* C<sub>10</sub>H<sub>24</sub>Cu<sub>2</sub>N<sub>4</sub>O<sub>8</sub> in #2, at 0.5 GPa: SCAN+rVV10 (remark: not the ground state) magnetization M 0.0 μB per atom
* V4IrNi3 in R-3m: DFT (PBEsol) magnetization M 0.1 μB per atom